Computed values

bare Ag(111) following bromine adsorption, 13.9 × 10¹⁴ cm⁻² Br added (0.86 nm² cell) was studied in r2SCAN+rVV10 (remark: a rebuilt layer, which a real surface needn't reach; from a provisional projection), where its mean ICOHP before the modification step for the back bonds to silver that remain intact, at a lifted surface silver atom bonded to 4 of the added bromine atoms equals -0.62 eV and its ICOHP averaged over the remaining back bonds to Ag after the modification step, for a lifted surface Ag bonded to 4 of the added Br atoms equals -0.35 eV.
a ferroelectric Pca2_1 ZrO<sub>2</sub>(001) film sandwiched between Mo(110) electrodes under short-circuit conditions (8 cation planes thick, bcc Mo strained to fit the film, abrupt single-domain model, polarization counted from cubic fluorite, with 1/2 O removed and 1/2 N added for each outermost cation at its top interface, at the top electrode) was studied in TASK on r2SCAN+rVV10 geometries (remark: the same calculation in r2SCAN+rVV10 missed its lab check; includes any change in the interface's bonding), where its ferroelectric modulation of the electron barrier height (polarisation away from minus towards the electrode) equals 0.82 eV.
a-In-Ga-Zn-O (In:Ga:Zn = 3:2:1) containing an H_i defect (174-atom sample no. 3) was studied in r2SCAN + transition-state theory (remark: a learned potential made the glass; the activation energy is too high, to judge by measurements), where its log10 of the diffusion prefactor in cm²/s (charge +1, 100 to 400 °C) equals -0.6.
Re<sub>Ti</sub> in lead zirconate titanate 50/50 (R3m) was studied in DD-RSH-CAM (remark: a charge may not be stable), where its emission bandwidth at 300 K for electron capture by a center of charge +1 equals 0.68 eV.
Within HSE, Ti on Si's site with added H near the interface of nitrided SiO2 on the polar faces of 4H-SiC (3.1 Å into the 4H-SiC from interface 1, the Si face, (0001), of 4H-SiC against nitrided SiO2) (remark: one site in one model; its depth differs with its charge; not checked against measurements) is found to have a binding energy (positive if bound) relative to interstitial H 4.9 Å into the 4H-SiC, Fermi level at the VBM of 4H-SiC of 1.67 eV, a hydrogen binding energy (> 0 if bound) relative to the interstitial 4.9 Å within 4H-SiC, E<sub>F</sub> at mid-gap of 4H-SiC of 1.89 eV and an energy to release H into an interstitial site 4.9 Å into 4H-SiC, Fermi level at the 4H-SiC conduction-band minimum of 2.01 eV.
the gas-phase silylation Ir(Me-amd)(CO)2 + Si2H6 → Ir(SiH3)(CO)2 + SiH3N(C(CH3)(NCH3))(CH3) (Me-amd: N,N'-dimethylacetamidinate) was studied in transition-state theory with Eckart tunneling on PW6B95-D3(BJ)//ωB97X-D3(BJ) (remark: not checked against measurements), where its log10 of the high-pressure-limit rate constant (cm³ molecule⁻¹ s⁻¹) at 100 °C equals -21.0, its log10 of the high-pressure-limit rate constant (cm³ molecule⁻¹ s⁻¹) at 200 °C equals -19.8, its log10 of the high-pressure-limit rate constant (cm³ molecule⁻¹ s⁻¹) at 300 °C equals -19.0 and its log10 of the high-pressure-limit rate constant (cm³ molecule⁻¹ s⁻¹) at 400 °C equals -18.4.
Within r2SCAN on HSE06 geometries, Sc<sub>Ti</sub> in anatase (titanium(IV) oxide) (charge 0, spin 1/2, about C2v symmetry, nucleus: O with 2 Ti at 2.09 Å and 1 Sc at 2.24 Å, with the most spin) (remark: a lower, rearranged state exists) is found to have an oxygen-17 quadrupole coupling constant (QCC) of -13.3 MHz and a N↑ − N↓ in the atom's Voronoi cell of 0.819 electrons.
Within harmonic transition-state theory on rev-vdW-DF2, the reaction Ir(EtCp)(cod)* → Ir(cyclo[C(CHCH3)CHCHCHCH])(cod)* + H* on Ir(211) precovered with 7.7 CO per nm² (1.82 nm² cell, cod: 1,5-cyclooctadiene) (remark: this method missed its lab check on clean surfaces' barriers; any barrier to entering the layer is left out; may be too fast, as any rise to the separated fragments isn't counted) is found to have a log10 of the probability of reaction per impinging gas molecule at 300 °C, provided the layer does not block it of 0.0.
Within optB86b-vdW on r2SCAN geometries, Nb migration by the interstitial mechanism in WSi2 (I4/mmm) (remark: not checked against measurements; may not be converged with the cell's size) is found to have a solution energy at the highest saddle point, relative to bulk Nb of 9.14 eV.
Within HSE06-D3//r2SCAN+rVV10, acetic acid adsorbed on bare 4H-SiC(11-20) (coverage 0.93 per nm², reacted: split into C2H3O2 (on C and Si) and H (on C), 1 O-H bond opened) (remark: the same calculation in r2SCAN+rVV10 missed its lab check; other products may be lower) is found to have a reactive adsorption energy E<sub>ads</sub> vs. gas-phase adsorbate (more negative = stronger binding) of -5.28 eV.
an Au atom dissolved interstitially in amorphous Ni<sub>55</sub>W<sub>45</sub> (relaxed from the largest voids, mean over sites) was studied in RPBE on r2SCAN geometries (remark: not checked against measurements; a learned potential made the glass; other atoms move most in some hops), where its saddle-point solution energy of the lowest-barrier hop vs. bulk Au equals 2.84 eV.
Within r²SCAN, O on N's site with added H near the interface of Si3N4 on the polar faces of GaN (1.4 Å into the GaN from interface 1, the Ga face, (0001), of GaN against Si3N4) (remark: one site in one model; includes a wider rearrangement of the stack; not checked against measurements) is found to have an E<sub>b</sub>(H) at constant q = +1 (vs. free H atom, E<sub>b</sub> > 0 means bound) of -0.10 eV.
Na on Cu's site next to a vacancy of Cu in Cu2O (Pn-3m) (charge -1, atom: Na with 4 O at 2.25 to 2.26 Å and 4 Cu at 2.82 to 2.83 Å, part of the defect) was studied in r2SCAN ΔSCF (remark: such values missed their lab check, which had only other elements), where its Na 1s XPS chemical shift vs. Na on the Cu site (q = 0) equals -1.02 eV, its initial-state Na 1s binding-energy shift with respect to the Na_Cu defect with charge 0 equals -1.21 eV and its core-hole screening contribution to the Na 1s binding-energy shift with respect to substitutional Na_Cu with charge 0 equals 0.19 eV.
An ordered monolayer of the amine C6H7N (R-NH2 → RNH2*, R = phenyl) on clean Al(111) was studied in r2SCAN+rVV10 on rev-vdW-DF2 geometries (remark: not checked against measurements; a thicker slab binds a little more weakly; a small difference, which magnifies errors; at one density or more, not every molecule is bonded to the surface), where its incremental reaction energy per added molecule (3.63 → 4.15 nm⁻², negative if exothermic) equals -1.4 eV and its incremental reaction energy per added molecule (4.15 → 4.84 nm⁻², negative if exothermic) equals -0.5 eV.
Within HSE, interstitial H near the interface of orthorhombic HfO2(100) on amorphous SiO2 (1.5 Å into the amorphous SiO2 from interface 2, bonded to 1 O at charge +1, bonded to 1 Hf + 1 Si at charge -1) (remark: one site in one model; its depth differs with its charge; this method missed its lab check) is found to have a trap level E<sub>t</sub>(+1/-1) referenced to E<sub>V</sub> of orthorhombic HfO<sub>2</sub> of 4.47 eV, a thermodynamic (+1/-1) charge-state transition level below the CB minimum of orthorhombic-phase HfO<sub>2</sub> of 1.56 eV, a Fermi level above the amorphous SiO<sub>2</sub> VBM at which charge states +1 and -1 have equal formation energy of 4.92 eV and a thermodynamic transition level (+1/-1), energy below the conduction band minimum of amorphous SiO<sub>2</sub> of 2.56 eV.
Y<sub>Zr</sub>–Al<sub>Zr</sub> in ordered Hf<sub>0.5</sub>Zr<sub>0.5</sub>O<sub>2</sub> (Pc) (polar orthorhombic phase, Hf and Zr in alternate (001) planes, charge -1, spin 1/2, about C1 symmetry, nucleus: O with 1 Hf at 2.05 Å, 1 Zr at 2.12 Å and 1 Y at 2.14 Å, 2.93 Å from the atom with the most spin) was studied in HSE (remark: this charge is never the stable one), where its isotropic hyperfine interaction with the oxygen-17 nucleus equals -3.96 MHz, its anisotropic ¹⁷O hyperfine coupling constant b (A∥ = a + 2b) equals -3.70 MHz, its oxygen-17 quadrupole coupling constant (QCC) equals 1.47 MHz, its quadrupole asymmetry parameter equals 0.89, its N↑ − N↓ in the atom's Voronoi cell equals 0.020 electrons and its s-projected spin magnetization within the atom's PAW sphere equals 0.001 electrons.
Within DD-PBE0 on HSE06 geometries, Nb<sub>Hf</sub>–F<sub>O</sub> in monoclinic hafnium(IV) oxide (charge 0, spin 1, on the O site with 3 Hf at a mean 2.08 Å, about C1 symmetry, nucleus: O with 3 Hf at 2.12 to 2.24 Å and 1 Nb at 2.21 Å, 2.21 Å from the atom with the most spin) is found to have an isotropic hyperfine interaction with the oxygen-17 nucleus of 0.25 MHz, an anisotropic ¹⁷O hyperfine coupling constant b (A∥ = a + 2b) of -2.28 MHz, an oxygen-17 quadrupole coupling constant (QCC) of -0.73 MHz and a N↑ − N↓ in the atom's Voronoi cell of 0.062 electrons.
Within HISS, V<sub>O</sub>–Zr<sub>Si</sub> in low quartz (silicon(IV) oxide) (net spin 0 μB at charge +2 and 1 μB at charge +1, in a metastable form at charge +1) (remark: it has rearranged away from the named sites; one charge is never the lowest (negative U); an unsure charge correction; one vibration describes it poorly; such values missed their lab check) is found to have a Huang–Rhys factor S for relaxation in charge state +2 from the geometry of charge state +1 of 43, a ħΩ (charge +2, +2/+1 configuration coordinate) of 25 meV, a Huang–Rhys factor S for relaxation in charge state +1 from the geometry of charge state +2 of 72, a ħΩ (charge +1, +2/+1 configuration coordinate) of 24 meV and an emission linewidth at 0 K for hole capture by the +1 charge state of 0.49 eV.
the gas-phase dissociative ionization e⁻ + SiH(NMe2)2 → SiH(NMe2) + NMe2⁺ (rearranged) + 2 e⁻ was studied in PBE0-D3(BJ)//ωB97X-D3(BJ) (remark: not checked against measurements), where its thermodynamic threshold energy at 0 K equals 8.14 eV.
A surface Co atom (bonded to 9 Co, and to Cl and Mo of the adsorbate; 0.1 Å above the adsorbate-free surface's top heavy atom; one of 2 alike) beside the adsorbed product of the step MoCl3* → MoCl2* + Cl* (earlier: MoCl5 dissociates at its bond to Cl, then the fragment gives Cl to the face) on clean Co(0001) (coverage 1.19 per nm²) was studied in r2SCAN on r2SCAN+rVV10 geometries (remark: the product may have lower forms), where its Q<sub>Bader</sub> of Co (ground state) equals 0.09 e, its net Bader charge of the core-ionized cobalt atom, core-hole charge included equals -0.03 e, its site-resolved Co spin moment in the electronic ground state equals 1.83 Bohr magnetons and its spin moment on the cobalt atom in the core-hole final state equals 0.50 Bohr magnetons.
Within r2SCAN+rVV10, Ti cluster with 3 atoms on H-covered Si(111), at one H per top Si atom (lowest form found, including any reaction with the surface) (remark: this method missed its lab check; it reacts with the surface, and a lower structure may well be missing) is found to have a per-atom dissociation energy of the supported cluster into isolated adatoms of 1.06 eV.
Ta<sub>i</sub> in beta-trisilicon tetranitride (net spin 3 μB at charge +2 and 2 μB at charge +1) was studied in HISS (remark: such values missed their lab check), where its vertical optical emission energy, conduction band to defect, charge +2 before capture equals 2.23 eV, its vertical photoionization energy for electron emission from charge state +1 equals 3.51 eV, its vertical transition energy for radiative hole capture, initial charge state +1 equals 3.12 eV and its vertical optical ionization energy, hole to the valence band, initial charge state +2 equals 4.40 eV.
Within r2SCAN+rVV10, the reaction Hf-O + H2 → Hf-H + H-O of one molecule with one Hf-O bond in amorphous HfAl<sub>2</sub>O<sub>5</sub> network (at one 2.11 Å bond picked as typical, with the attacked Hf bonded to 8 O, and the leaving O to 2 Al and 1 Hf at angles of 106° and 113° to the bond) (remark: this method missed its lab check on reaction energies; a learned potential made the glass; other bonds change too; the search is unsure in glasses with a metal; the attacked bond doesn't fully break) is found to have a net reaction energy E<sub>rxn</sub> (reference: molecule in vacuum and empty glass matrix, negative values favorable) of 1.94 eV.
Within rev-vdW-DF2//r2SCAN+rVV10, the etch step *In + *OH + HBr(g) → *In-Br + H2O(g) (HBr turning OH into H2O) on hydroxylated bixbyite In2O3(111), with 3.4 bridging OH per nm² (1.78 nm² cell) (remark: not checked against measurements) is found to have a ΔE<sub>rxn</sub> with reactants and products at infinite separation of -0.74 eV, a ΔE<sub>rxn</sub> (separated reactants → separated products, best site found) of -1.19 eV and a ΔE<sub>rxn</sub> from isolated reactants to adsorbed products (before desorption) of -1.65 eV.
An O atom (bonded to 3 Ga; 3.65 Å from the defect) at interstitial H (charge -1; as H on metal; nearest metals Ga at 1.5 Å, Ga at 2.7 Å, Ga at 2.9 Å, In at 3.2 Å and Ga at 3.3 Å) in amorphous In-Ga oxide (In:Ga = 1:5) was studied in HSE06 on r2SCAN geometries (remark: such values missed their lab check; a learned potential made the glass; usually not the lowest form at this charge; includes a lasting rearrangement of the glass), where its C_Q(¹⁷O) equals 5.88 MHz.
the reaction Rh(Cp)* → Rh* + (Cp)* on Rh(100) was studied in RPBE//rev-vdW-DF2 (remark: this method puts whole depositions too far uphill), where its surface reaction energy ΔE, each adsorbate in its own cell equals 0.15 eV.
the aqueous cleavage of the Ti-O bond of Ti(OH)<sub>3</sub>-OTi(OH)<sub>3</sub> (a cluster model of TiO<sub>2</sub>) by oxalic acid (3 further explicit waters, etchant at 1 mol/L, a path on which the metal first binds the new group) was studied in LC-ωPBE-D3(BJ)/SMD//B3LYP-D4 (remark: this method missed its lab check; includes the metal's uptake of water; the metal may hold too few waters; forms with a further bridge, which can be much lower, were left out), where its Gibbs free energy of the reactant complex relative to the separated reactants at 25 °C equals -13.2 kJ/mol, its first transition-state free energy referenced to the reactants at infinite separation (titanium–oxygen bond formation, 25 °C) equals 7.6 kJ/mol, its ΔG for forming the first intermediate, with the bond unbroken and a new non-water ligand on the metal, from the separate reactants at 25 °C equals -25.3 kJ/mol, its Gibbs energy of the 2nd intermediate with respect to the infinitely separated reactants at 25 °C (bond retained, new group other than water coordinated to the metal) equals -72.0 kJ/mol, its Gibbs free energy of TS3 (Ti-O bond cleavage) relative to the separated reactants at 25 °C equals -22.0 kJ/mol and its ΔG of the product complex vs. separated reactants (25 °C) equals -54.3 kJ/mol.
An O atom (bonded to 2 In, 1 Ga and 1 Zn; 3.53 Å from the defect) at an O vacancy holding one H (charge -1; as H on metal; the missing O was bonded to 3 In and 1 Ga; nearest metals In at 2.0 Å, Ga at 2.1 Å, In at 2.2 Å, In at 2.2 Å and Zn at 3.3 Å) in a-InGaZnO (In:Ga:Zn = 3:1:2) was studied in HSE06 on r2SCAN geometries (remark: such values missed their lab check; a learned potential made the glass; it may ionize in a larger cell; metals trap two of the electrons, and in HSE06 such forms are almost never as stable as charge +1), where its C_Q(¹⁷O) equals -1.21 MHz.
the reaction SiH2Cl2* → SiH2Cl* + Cl* on Si-terminated PtSi(011) (axes b < a < c) precovered with 6.3 Cl per nm² (1.58 nm² cell) was studied in harmonic transition-state theory on RPBE//rev-vdW-DF2 (remark: the surface itself rearranges; the barrier may be too high, as the path starts above the reactants' lowest state; the layer rearranges into a higher form than its reference, and a lower one may exist; the reactant is unbound in this method, so this means little), where its lg(k<sub>fwd</sub>/s⁻¹) at 200 °C equals -22.7, its lg(k<sub>fwd</sub>/s⁻¹) at 300 °C equals -16.7 and its lg(k<sub>fwd</sub>/s⁻¹) at 400 °C equals -12.5.
Within LAK ΔSCF on r2SCAN geometries, a Ga atom (neighbours O at 1.83, 1.84 and 1.86 Å; H at 1.54 Å; nearest metal In at 2.94 Å; 1.54 Å from the defect) at an O vacancy with one H 3.4 Å away (charge -1; as H on metal; the missing O was bonded to 2 In, 1 Ga and 1 Zn; the metals nearest to the vacant site are In at 1.9 Å, In at 1.9 Å, In at 2.5 Å, Zn at 2.5 Å and Ga at 3.3 Å) in amorphous In-Ga-Zn oxide (In:Ga:Zn = 3:1:1) (remark: not checked against measurements; a learned potential made the glass; metals trap two of the electrons, and in HSE06 such forms are almost never as stable as charge +1; without the cell's charged background, about 0.2 eV higher per unit of positive charge) is found to have a ΔBE(Ga 2p) relative to the Ga mean in the defect-free film of -0.62 eV.
Pca2₁ HfO<sub>2</sub> with 6.25% La on cation sites and 3.12% H on anion sites (stress-free, one quasi-random Hf30La2O62H2 cell) was studied in LDA (remark: not checked against measurements), where its unit-cell dimension a equals 5.204 Å, its b-axis lattice parameter equals 5.008 Å and its lattice parameter c equals 5.034 Å.
Within CCSD(T)//ωB97X-D3(BJ), the gas-phase protolysis InCp + HCl → InCl + CpH (remark: the same calculation in ωB97M-V missed its lab check on activation energies; its basis overbinds saddles with such heavy atoms, so the barrier is probably too low) is found to have an enthalpy of activation at 298 K (singlet pathway, from separated reactants) of 47.1 kJ/mol.